compound	space group	system	theory	remark	result
TiFe$_6$Ga$_6$	Immm	(0 1 0)-oriented surface	r²SCAN	-	energy of oxygen adsorption with the regularized-restored SCAN (r²SCAN) functional -0.95 eV; energy of nitrogen adsorption with the regularized-restored SCAN (r²SCAN) functional -0.71 eV; E$_{ads}$(N) − E$_{ads}$(O) (r2SCAN) 0.238 eV
Pd$_3$Tl$_2$S$_2$	R$\bar{3}$m	(0001)-oriented surface	r²SCAN	-	energy of oxygen adsorption with the regularized-restored SCAN (r²SCAN) functional 1.75 eV; E$_{ads}$ of CO (r2SCAN) -0.58 eV; r²SCAN adsorption energy difference ΔE_O − ΔE_CO 2.328 eV
Y$_2$Ni$_2$In	P4/mbm	(2 1 1)-oriented surface, slab: large	r²SCAN	-	energy of oxygen adsorption with the regularized-restored SCAN (r²SCAN) functional -2.159 eV
TaAs	I4$_1$md	(0 0 1)-oriented surface, slab: large	r²SCAN	-	energy of oxygen adsorption with the regularized-restored SCAN (r²SCAN) functional -2.66 eV
Fe13Pt3	Amm2	(001) surface	r²SCAN	-	energy of oxygen adsorption with the regularized-restored SCAN (r²SCAN) functional -1.261 eV
Pd$_6$Si	Cmcm	-	r²SCAN	+0.46 eV on another face	energy of oxygen adsorption with the regularized-restored SCAN (r²SCAN) functional 1.14 eV
PdAsS	P213	(100) surface	r²SCAN	-	energy of oxygen adsorption with the regularized-restored SCAN (r²SCAN) functional 1.41 eV; E$_{ads}$ of CO (r2SCAN) -0.34 eV; r²SCAN adsorption energy difference ΔE_O − ΔE_CO 1.749 eV
Pd$_4$S	P$\bar{4}$2$_1$c	-	r²SCAN	+0.92 eV and +1.42 eV on other faces	energy of oxygen adsorption with the regularized-restored SCAN (r²SCAN) functional 1.05 eV
Ru$_3$Ir$_7$	C2/m	(1 1 $\bar{2}$)-oriented surface	r²SCAN	-	energy of oxygen adsorption with the regularized-restored SCAN (r²SCAN) functional 0.04 eV; E$_{ads}$ of CO (r2SCAN) -2.19 eV; r²SCAN adsorption energy difference ΔE_O − ΔE_CO 2.232 eV
V3GaC2	P63/mmc	(10-10) surface	r²SCAN	-	energy of oxygen adsorption with the regularized-restored SCAN (r²SCAN) functional -1.434 eV
Mn$_2$CoSn	Imm2	(1 1 2)-oriented surface	r²SCAN	-	energy of oxygen adsorption with the regularized-restored SCAN (r²SCAN) functional -0.92 eV; energy of carbon adsorption with the regularized-restored SCAN (r²SCAN) functional 2.33 eV; E$_{ads}$(C) − E$_{ads}$(O) (r2SCAN) 3.246 eV
AuSb2	Pa-3	(100) surface	r²SCAN	-	energy of oxygen adsorption with the regularized-restored SCAN (r²SCAN) functional 1.005 eV; E$_{ads}$ of OOH (r2SCAN) 3.86 eV; r²SCAN adsorption energy difference ΔE_O − ΔE_OOH -2.86 eV
TiAl3-type TaGa$_3$	-	(1 1 2)-oriented surface	r²SCAN	-	energy of oxygen adsorption with the regularized-restored SCAN (r²SCAN) functional -1.136 eV
Fe$_2$Ni	Cmcm	(1 3 1)-oriented surface	r²SCAN	-	energy of oxygen adsorption with the regularized-restored SCAN (r²SCAN) functional -0.959 eV
AgSbTe2	R-3m	(10-14) surface, slab: large	r²SCAN	-	energy of oxygen adsorption with the regularized-restored SCAN (r²SCAN) functional 1.68 eV
pyrite-type PdSb$_2$	-	(1 0 0)-oriented surface	r²SCAN	-	energy of oxygen adsorption with the regularized-restored SCAN (r²SCAN) functional 1.02 eV; E$_{ads}$ of CO (r2SCAN) -0.44 eV; r²SCAN adsorption energy difference ΔE_O − ΔE_CO 1.456 eV
Ni$_2$MnGa	I4/mmm	(1 1 2)-oriented surface, slab: large	r²SCAN	-	energy of oxygen adsorption with the regularized-restored SCAN (r²SCAN) functional -0.38 eV
BaCu$_3$O$_4$	Cmmm	(0 0 1)-oriented surface	r²SCAN	-	energy of oxygen adsorption with the regularized-restored SCAN (r²SCAN) functional 2.20 eV; E$_{ads}$ of OH (r2SCAN) 0.14 eV; r²SCAN adsorption energy difference ΔE_O − ΔE_OH 2.06 eV
L12 Fe$_3$Ni	-	(1 1 1)-oriented surface	r²SCAN	-	energy of oxygen adsorption with the regularized-restored SCAN (r²SCAN) functional -1.157 eV
IrB	P$\bar{6}$m2	(11$\bar{2}$1)-oriented surface	r²SCAN	-	energy of oxygen adsorption with the regularized-restored SCAN (r²SCAN) functional -0.68 eV; energy of carbon adsorption with the regularized-restored SCAN (r²SCAN) functional 2.73 eV; E$_{ads}$(C) − E$_{ads}$(O) (r2SCAN) 3.407 eV
La2Rh2Au	P4/mbm	(201) surface, slab: large	r²SCAN	-	energy of oxygen adsorption with the regularized-restored SCAN (r²SCAN) functional -1.585 eV; E$_{ads}$ of OOH (r2SCAN) 1.57 eV; r²SCAN adsorption energy difference ΔE_O − ΔE_OOH -3.16 eV
MoAlGe	Fdd2	slab: large	r²SCAN	-	energy of oxygen adsorption with the regularized-restored SCAN (r²SCAN) functional -1.66 eV
Bi$_2$Sn$_3$Te$_6$	R$\bar{3}$m	(0001)-oriented surface	r²SCAN	-	energy of oxygen adsorption with the regularized-restored SCAN (r²SCAN) functional 1.92 eV; energy of sulfur adsorption with the regularized-restored SCAN (r²SCAN) functional 0.92 eV; E$_{ads}$(O) − E$_{ads}$(S) (r2SCAN) 1.01 eV
ZrGaGe	Cmcm	(1 3 1)-oriented surface, slab: large	r²SCAN	-	energy of oxygen adsorption with the regularized-restored SCAN (r²SCAN) functional -1.412 eV
Y$_3$In$_5$	Cmcm	(1 1 1)-oriented surface	r²SCAN	-	energy of oxygen adsorption with the regularized-restored SCAN (r²SCAN) functional -2.262 eV
Pt$_2$Au$_3$	R$\bar{3}$m	(0001)-oriented surface, slab: large	r²SCAN	-	energy of oxygen adsorption with the regularized-restored SCAN (r²SCAN) functional 2.61 eV; E$_{ads}$ of CO (r2SCAN) -0.50 eV; r²SCAN adsorption energy difference ΔE_O − ΔE_CO 3.108 eV
PtAu2	P-3m1	(0001) surface	r²SCAN	-	energy of oxygen adsorption with the regularized-restored SCAN (r²SCAN) functional 2.67 eV; E$_{ads}$ of CO (r2SCAN) -0.43 eV; r²SCAN adsorption energy difference ΔE_O − ΔE_CO 3.096 eV
Mn$_3$Fe$_2$	R$\bar{3}$m	(01$\bar{1}$5)-oriented surface	r²SCAN	-	energy of oxygen adsorption with the regularized-restored SCAN (r²SCAN) functional -1.40 eV; energy of nitrogen adsorption with the regularized-restored SCAN (r²SCAN) functional -1.01 eV; E$_{ads}$(N) − E$_{ads}$(O) (r2SCAN) 0.382 eV
SrRhGa$_6$	P4/mmm	(0 0 1)-oriented surface, slab: large	r²SCAN	-	energy of oxygen adsorption with the regularized-restored SCAN (r²SCAN) functional -0.50 eV; E$_{ads}$ of CO (r2SCAN) -0.61 eV; r²SCAN adsorption energy difference ΔE_O − ΔE_CO 0.105 eV
Y$_2$ZrPd$_3$Al$_3$	Amm2	(1 0 0)-oriented surface, slab: large	r²SCAN	-	energy of oxygen adsorption with the regularized-restored SCAN (r²SCAN) functional -3.657 eV
B2 MnNi	Pm$\bar{3}$m	(1 1 0)-oriented surface	r²SCAN	-	energy of oxygen adsorption with the regularized-restored SCAN (r²SCAN) functional -0.77 eV; energy of carbon adsorption with the regularized-restored SCAN (r²SCAN) functional 2.19 eV; E$_{ads}$(C) − E$_{ads}$(O) (r2SCAN) 2.96 eV
Sc$_3$Pd$_2$Hg$_3$	P$\bar{6}$2m	(10$\bar{1}$0)-oriented surface	r²SCAN	-	energy of oxygen adsorption with the regularized-restored SCAN (r²SCAN) functional -2.90 eV